Simulation summary

- Ia-3 La2O3(110) on Pnma GdScO3(001): r²SCAN+rVV10 work of separation 1.79 J/m², shortest distance across 2.12 Å, interface dipole -1.59 eV
- Co(0001)–TiO2(001) (anatase type) interface: r²SCAN+rVV10 (remark: this method failed a lab check: a work of adhesion's change between two substrates) work of separation 1.46 J/m², work of adhesion (at most twice the metal's surface energy) 1.46 J/m², contact angle 115 degrees
- monoclinic CuAl(001) with an α-Pt2Si(100) overlayer: r²SCAN+rVV10 work of separation 2.91 J/m², shortest distance across 2.39 Å, contact potential 1.36 eV
- monoclinic SrAl4O7(110) with an orthorhombic SrSn(111) overlayer: r²SCAN+rVV10 (remark: this method failed a lab check: work of separation) work of separation 1.46 J/m²
- stannite Cu2CdGeTe4(001) with a spinel ZnRh2O4(100) overlayer: r²SCAN+rVV10 work of separation 1.82 J/m², shortest distance across 1.84 Å, interface dipole 0.898 eV
- Im-3m Li(100) on Pnnm Pd2B(010): r²SCAN+rVV10 work of separation 2.83 J/m², shortest distance across 2.34 Å, contact potential -1.60 eV
- cubic SrZrO3(100) with a tetragonal NdOBr(001) overlayer: r²SCAN+rVV10 work of separation 0.463 J/m², shortest distance across 3.10 Å, interface dipole 0.418 eV
- two-layer Mg2Al2S5: r²SCAN+rVV10 (remark: this method failed a lab check: work of separation) work of separation 0.245 J/m²
- antifluorite K2Te(111) with a fluorite-type DyH2(111) overlayer: r²SCAN+rVV10 (remark: this method failed a lab check: work of separation) work of separation 0.236 J/m²
- hexagonal Ru(0001) with a cubic PrB6(111) overlayer: r²SCAN+rVV10 work of separation 3.37 J/m², shortest distance across 2.07 Å, contact potential -0.968 eV
- cubic Ge(100) with a tetragonal Ba2SnO4(001) overlayer, fit 4: r²SCAN+rVV10 work of separation 0.656 J/m², shortest distance across 1.80 Å, interface dipole -2.73 eV
- NaCl-type TbTe(100) with a cubic TaC(100) overlayer, fit 2: r²SCAN+rVV10 work of separation 1.25 J/m², shortest distance across 2.45 Å, contact potential 0.495 eV
- orthorhombic Ir3Si4(100) with a fcc Pt(111) overlayer, fit 2: r²SCAN+rVV10 work of separation 4.50 J/m², shortest distance across 2.22 Å, contact potential 1.27 eV
- Fm-3m LaMg3(110) on P-6m2 WC(10-10): r²SCAN+rVV10 work of separation 3.15 J/m², shortest distance across 2.25 Å, contact potential -1.79 eV
- cubic CaSe(100) with an α-W(100) overlayer: r²SCAN+rVV10 (remark: this method failed a lab check: work of separation) work of separation 1.36 J/m²
- Fm-3m Pd(100) on Cmcm ZrSi2(021): r²SCAN+rVV10 work of separation 4.26 J/m², shortest distance across 2.21 Å, contact potential 0.307 eV
- Cmce Bi2TeO6(010) on Cm AlGa3N4(010) [wurtzite (11-20)]: r²SCAN+rVV10 work of separation 2.97 J/m², shortest distance across 1.79 Å, interface dipole 0.946 eV
- C-type Tm2O3(110) with a CsCl-type HoHg(110) overlayer: r²SCAN+rVV10 (remark: this method failed a lab check: work of separation) work of separation 2.28 J/m²
- ferroelectric orthorhombic ZrO2(210) with a fcc Au(111) overlayer: r²SCAN+rVV10 (remark: this method failed a lab check: work of separation) work of separation 0.893 J/m²
- rhombohedral Sb2Te3(0001) with a trigonal ThCu2P2(10-11) overlayer: r²SCAN+rVV10 work of separation 0.593 J/m², shortest distance across 2.71 Å, interface dipole -0.457 eV
- rhombohedral KPrS2(0001) with a wurtzite-stannite Cu2ZnSiS4(010) overlayer: r²SCAN+rVV10 work of separation 0.192 J/m², shortest distance across 3.20 Å, interface dipole 0.668 eV
- fcc Au(111) with a tetragonal WSi2(110) overlayer: r²SCAN+rVV10 work of separation 2.55 J/m², shortest distance across 2.51 Å, contact potential -0.946 eV
- P-3m1 TiTe2(0001) on P63/mmc Cd(0001): r²SCAN+rVV10 work of separation 0.644 J/m², shortest distance across 3.05 Å, contact potential 1.34 eV
- NiAl(110)–rock salt-structured ZrN(110) interface: r²SCAN+rVV10 work of separation 2.83 J/m², work of adhesion (at most twice the metal's surface energy) 2.83 J/m², contact angle 65.5 degrees, spacing 2.24 Å